First-principles data

compound	system	theory	remark	interatomic distance between the reacting molybdenum and oxygen atoms at the transition state [Å]	interatomic distance between the reacting molybdenum and carbon atoms at the transition state [Å]
a-Al₂O₃ (7.2 OH/nm²)	reaction Mo(CO)6 → Mo(CO)5* + CO at a full inhibitor layer of 2,2,6,6-tetramethyl-3,5-heptanedione (enol) (bound by Hthd + OH* → C11H19O2* + H2O; 1.8 per nm²), less one molecule per cell,, 1.11 nm² periodic slab model	r2SCAN+rVV10	one patch of a glass that a learned potential made; the slab has a lower form	2.67	2.69
amorphous SiO2 with 4.1 OH per nm²	reaction [C2H3O2]* + Mo(CO)6 → [C2H3O2]Mo(CO)5* + CO at a full inhibitor layer of acetic acid (bound by AcOH + OH* → C2H3O2* + H2O; 3.4 per nm²), less one molecule per cell,, 1.45 nm² cell	r2SCAN+rVV10	one patch of a glass that a learned potential made; the slab has a lower form	2.64	2.84